Computed values

orthorhombic PtGe₂ (110)/hexagonal MoS₂ (0001) interface by r2SCAN+rVV10 → minimum atom–atom distance between film and substrate 2.84 Å, interface dipole Δ -0.34 eV
Y₃Si₅ deposited on Si (110), with interfacial Ge by DFT-r2SCAN → interfacial energy per unit area (γ_int) 0.93 J m-2
β-Ga0.75Al1.25O3/β-AlGaO3 heterostructure (substrate: β-Ga0.75Al1.25O3(2̄01)) by a dielectric-dependent hybrid + SOC (remark: this method failed a lab check: barrier for holes) → valence band offset of β-Ga0.75Al1.25O3 with respect to β-AlGaO3 -0.099 eV
VPt₃ deposited on AlN (0001) by r2SCAN with HSE06 band edges (remark: this method failed its lab check) → electron injection barrier 3.57 eV, hole injection barrier 2.04 eV